Computed values

r2SCAN+rVV10 with HSE06 band edges predicts that the cubic Fe(110)/rhombohedral KPrS2(10-14) interface (remark: this method failed a lab check: a barrier's change between two metals on one substrate; 4f levels left out) has an electron barrier of 0.48 eV and a hole barrier of 2.60 eV.
r2SCAN with HSE06 band edges predicts that CoPt on 4H-SiC(000-1) (remark: this method failed its lab check) has an electron barrier of 1.05 eV and a hole barrier of 2.08 eV.
r2SCAN with HSE06 band edges predicts that TiGe2 on AlGaN2(000-1) (remark: this method failed its lab check) has an electron barrier of 1.44 eV and a hole barrier of 2.75 eV.
r2SCAN with HSE06 band edges predicts that Ti2Ga on InAlP2(001) (remark: this method failed its lab check) has an electron barrier of 0.94 eV and a hole barrier of 1.29 eV.
r2SCAN with HSE06 band edges predicts that Tb on InAlP2(001) (remark: this method failed a lab check: a barrier's change between two contacts on one III–V crystal; this method failed a lab check: a barrier's change between two nitrides or other such compounds on Si or Ge; 4f levels left out) has an electron barrier of 0.82 eV and a hole barrier of 1.41 eV.
r2SCAN+rVV10 with HSE06 band edges gives the cubic SrHg(110)/cubic CdS(110) interface (remark: this method failed a lab check: a barrier's change between two metals on one substrate) an electron barrier of 0.21 eV and a hole barrier of 1.90 eV.
r2SCAN+rVV10 with HSE06 band edges gives P63/mmc Tb(10-10) on I4mm BaSrTi2O6(110) [perovskite (100)] (remark: this method failed a lab check: a barrier's change between two metals on one substrate; 4f levels left out) an electron barrier of 0.01 eV and a hole barrier of 3.29 eV.
r2SCAN with HSE06 band edges gives WP2 on GaN(000-1) (remark: this method failed its lab check) an electron barrier of 0.69 eV and a hole barrier of 2.47 eV.
r2SCAN+rVV10 with HSE06 band edges predicts that the hexagonal NiSb(0001)/trigonal La2O3(0001) interface (remark: this method failed a lab check: a barrier's change between two metals on one substrate) has an electron barrier of 1.70 eV and a hole barrier of 3.57 eV.
r2SCAN with HSE06 band edges predicts that Au on Ge(110) has an electron barrier of 0.60 eV and a hole barrier of 0.05 eV. In the lab, Au on Ge shows a Schottky barrier for electrons of 0.59 eV (300 K, n-type; average where reported values spread) and a Schottky barrier for holes of 0.07 eV (p-type).
r2SCAN with HSE06 band edges predicts that NiGa on β-Ga2O3(001) (remark: this method failed its lab check) has an electron barrier of 1.06 eV and a hole barrier of 3.13 eV.
r2SCAN with HSE06 band edges predicts that TiSi2 on BeTe(110) (remark: this method failed a lab check: a barrier's change between two contacts on one III–V crystal; this method failed a lab check: a barrier's change between two nitrides or other such compounds on Si or Ge) has an electron barrier of 1.87 eV and a hole barrier of 0.54 eV.